DFT results

Crystal & Space group & Method & Mean distance from Nb to its 13 nearest neighbours [Å] & Mean distance from Ta to its 13 nearest neighbours [Å] \\
\hline
Pt₄NbTa₃Si₄ & Pm & r²SCAN & 2.899 & 2.896 \\